Computed values

Within HSE06 hybrid DFT, Sr2CrTaO6 [I4/m] (remark: not the ground state) is found to have a calculated widest gap near the Fermi level of 3.744 eV, a calculated gap between filled and empty levels of 3.744 eV and a largest spin moment on one atom of 2.562 μB.

Within r2SCAN meta-GGA, Zn substituting for Pt in RuRh2Pt [I4/mmm] (12.5% Zn) is found to have a lattice constant a of 3.818 Å, a lattice constant c of 7.666 Å, a mean distance from the doped site to its 12 nearest neighbours of 2.701 Å and a change in volume per atom of -0.355 %.